Simulation summary

DFT-r2SCAN predicts that hexagonal calcium cyanamide (CaCN2) (P63/mmc) has a bulk modulus of 76 GPa.
DFT-r2SCAN predicts that tetragonal LiMgBN2 (I-4m2) has a bulk modulus of 87 GPa.
Experiment gives Sn (Fd-3m) a bulk modulus of 42.5 GPa (semiconducting form). DFT-PBEsol predicts that alpha-tin has a bulk modulus of 42 GPa.
PET-OMat-S (machine-learned potential) gives trigonal V2W4C3N3 (P3m1) a bulk modulus of 347 GPa.